DFT results

Task: estimate the transition-state theory on rev-vdW-DF2//r2SCAN+rVV10 result for the reaction O-H* + Y(MeCp)3 → O-Y(MeCp)2* + MeCpH (Y(MeCp)3 = tris(methylcyclopentadienyl)yttrium) at a full inhibitor layer of butanethiol (bound by BuSH + OH* → C4H9S* + H2O; 3.3 per nm²), less one molecule per cell, on a-HfO₂ with a surface OH coverage of 6.7 per nm² (1.19 nm² slab cell, gas phase at 10 Pa) (remark: not checked against measurements; one patch of a glass that a learned potential made; the separated products may be too high; with estimated vibrations).
Answer: Arrhenius activation energy for product desorption into the gas phase at 250 °C 0.81 eV and log10 of the rate coefficient for desorption of the gaseous product in s⁻¹ at 250 °C 9.3

Task: estimate the transition-state theory on rev-vdW-DF2//r2SCAN+rVV10 result for the reaction RuCpEt(CO)2 → Ru(C5H5)(CO)2* + Et* (RuCpEt(CO)2 = dicarbonyl(cyclopentadienyl)(ethyl)ruthenium) at a full inhibitor layer of acetic acid (bound by AcOH → C2H3O2* + ½ H2; 5.6 per nm²) on pristine (100) surface of TiN (1.78 nm² slab cell, gas phase at 10 Pa) (remark: not checked against measurements; a product has no bond to the surface, and might desorb; an unconfirmed saddle; other bonds change too; the product can fall back, so it assumes a further step that takes 1 s; with estimated vibrations).
Answer: base-10 logarithm of the per-site net rate in s⁻¹ at 150 °C, assuming no competing reactions -33.7, base-10 logarithm of the per-site net rate in s⁻¹ at 250 °C, assuming no competing reactions -30.1 and base-10 logarithm of the per-site net rate in s⁻¹ at 350 °C, assuming no competing reactions -27.6

Q: What does rev-vdW-DF2//r2SCAN+rVV10 give for the reaction [C4H9S]* + WF6 → F* + [C4H9S]WF5* at a full inhibitor layer of butanethiol (bound by BuSH → C4H9S* + ½ H2; 6.1 per nm²), less one molecule per cell, on bare W(110) slab (1.48 nm² of surface per supercell) (remark: not checked against measurements; from a constrained structure, not a true saddle; the reference layer relaxed to a lower form)?
A: The transition-state energy relative to the separated reactants is -0.74 eV and the barrier height measured from the adsorbed state is 0.68 eV.

Task: estimate the r2SCAN+rVV10 result for the reaction Ru(EtCp)2 → C14H17Ru* + H* (by C-H scission; Ru(EtCp)2 = bis(ethylcyclopentadienyl)ruthenium) at a full inhibitor layer of (dimethylamino)dimethyl(octyl)silane (bound by SiMe2(nOct)(NMe2) → SiC12H28N* + ½ H2; 1.9 per nm²) on bare Ru(0001) slab (1.57 nm² of surface per supercell).
Answer: dTS(C–H), reacting atoms 1.53 Å, dTS(H–Ru), reacting atoms 1.65 Å and dTS(C–Ru), reacting atoms 2.83 Å

Task: estimate the transition-state theory on optB88-vdW//r2SCAN+rVV10 result for the reaction RuO4 → RuO3(Cl)* + O* (insertion of its Ru=O into the surface's bond to Cl, with what it took from the surface in brackets, in which further bonds part too) on Cu(100), with half a layer of Cl in fourfold hollows (c(2×2)) (1.01 nm² cell, gas at 10 Pa) (remark: r2SCAN+rVV10 missed its lab check on sticking probabilities; a higher saddle may lie on the way; other bonds change too; the saddle may be that of another motion).
Answer: log10 of the reverse rate constant in s⁻¹ at 250 °C 1.2

Q: What does transition-state theory on HSE06-D3(BJ)//r2SCAN+rVV10 give for the reaction O-[C3H9Si]* + Co(iPr-amd)2 → O-Co(iPr-amd)* + [C3H9Si]iPr-amd (Co(iPr-amd)2 = bis(N,N'-diisopropylacetamidinato)cobalt) at a full inhibitor layer of (dimethylamino)trimethylsilane (bound by SiMe3(NMe2) + H* → SiC3H9* + C2H7N; 0.7 per nm²) on methylated amorphous SiO₂ with 2.8 × 10¹⁴ Si-CH₃/cm² and 1.4 × 10¹⁴ OH/cm² (SiOCH model) (1.45 nm² slab cell, gas phase at 10 Pa) (remark: not checked against measurements; one patch of a glass that a learned potential made; the slab may have a lower form; with estimated vibrations)?
A: The base-10 logarithm of the per-site net rate in s⁻¹ at 150 °C, assuming no competing reactions is -23.8, the base-10 logarithm of the per-site net rate in s⁻¹ at 250 °C, assuming no competing reactions is -20.1 and the base-10 logarithm of the per-site net rate in s⁻¹ at 350 °C, assuming no competing reactions is -17.6.